Simulation summary

formula & symmetry & system & method & mean outward shift of the defect site's first shell of neighbours [Å] & largest shift of a host atom [Å] \\
\hline
Sb4Sn3 & No. 215 & neutral antimony-on-tin antisite, 28-atom supercell & DFT (PBEsol) & 0.059 & 0.078 \\
Co7CuNb3Ti & No. 8 & neutral niobium vacancy defect (next to 9 Co, 3 Cu, 3 Nb and 1 Ti), 36-atom supercell & DFT (r2SCAN) & -0.060 & 0.541 \\
Cu3In2 & No. 164 & neutral copper vacancy defect (11-fold site), 45-atom supercell & DFT (r2SCAN) & -0.057 & 0.357 \\
ScTeY & No. 129 & neutral scandium-on-yttrium antisite, 24-atom supercell & DFT (r2SCAN) & -0.044 & 0.045 \\
Bi3GePd4Sr2 & No. 115 & neutral bismuth vacancy defect (5-fold site), 30-atom supercell & DFT (r2SCAN) & -0.714 & 1.763 \\
Al2AsGa2N3 & No. 1 & neutral aluminum-on-arsenic antisite (next to 1 Al and 3 Ga), 32-atom supercell & DFT (r2SCAN) & 0.015 & 0.188 \\
Al2GaIn2N5 & No. 119 & neutral nitrogen vacancy defect (next to 2 Al and 2 Ga), 50-atom supercell & DFT (r2SCAN) & 0.056 & 0.155 \\
La3SbO7 & Cmcm & neutral La vacancy (7-fold site), 44-atom cell & hybrid DFT (HSE06) & 0.123 & 0.230 \\